First-principles data

- α-In2Se3-type monolayer of In2S3 at the transition state of uniform reversal with its dipole like the polar form's, the polar form is taken with its fourfold metal below and sixfold above, in an applied vertical field D/ε0, positive upward, atoms held fixed: r2SCAN+rVV10 (remark: not checked against measurements) energy relative to the polar phase under an electric field of 2 V/nm 19.42 meV per 5-atom cell